In the lab, Ni3CuN (Pm-3m) shows a band gap of 0 eV (perovskite, a metal, no gap). Calculations on Ni3CuN (space group Pm-3m) with r2SCAN meta-GGA yield a calculated band gap of 0.00 eV.

With r²SCAN+rVV10, we obtain for C₁₂H₁₁NO₂S₂ (space group P1̄, triclinic) a calculated band gap of 2.79 eV.

Calculations on C₁₄H₈Br₂ (space group C2/c, monoclinic) with HSE06 hybrid DFT yield a calculated band gap of 3.56 eV.

With HSE06 hybrid DFT, we obtain for K₂Pu₂O₇ (space group C2/c, monoclinic) a calculated band gap of 2.03 eV.

With HSE06 hybrid DFT, we obtain for Rb₂KAmCl₆ (space group R3̄m, rhombohedral) a calculated band gap of 3.07 eV.

With HSE06 hybrid DFT, we obtain for BaGeTeO₆ (space group P3̄1c, trigonal) a calculated band gap of 5.04 eV.

With HSE06 hybrid DFT, we obtain for VOI2 (space group Immm) a calculated band gap of 0.00 eV.

With HSE06 hybrid DFT, we obtain for CaCeAg₂Br₈ (space group P2/m, monoclinic) a calculated band gap of 1.16 eV.

With HSE06 hybrid DFT, we obtain for CoUO4 (space group Imma) a calculated band gap of 2.87 eV.

With r²SCAN+rVV10, we obtain for BaRhPdBi2 (space group P21/m) a calculated band gap of 0.00 eV.

Calculations on Mg₅Au₂In₂ (space group Cmce, orthorhombic) with r2SCAN meta-GGA yield a calculated band gap of 0.00 eV.

Calculations on Th₅BS₄ (space group I4/m, tetragonal) with r2SCAN meta-GGA yield a calculated band gap of 0.00 eV.

With HSE06 hybrid DFT, we obtain for Pb₃O₅ (space group Cmce, orthorhombic) a calculated band gap of 1.93 eV.

Calculations on TiV₃O₉ (space group Cc, monoclinic) with HSE06 hybrid DFT yield a calculated band gap of 1.43 eV.

Calculations on Co₂Fe₃W(PO₄)₆ (space group R3, rhombohedral) with HSE06 hybrid DFT yield a calculated band gap of 2.00 eV.

With HSE06 hybrid DFT, we obtain for Cm₂PoS₂ (space group P3̄m1, trigonal) a calculated band gap of 2.33 eV.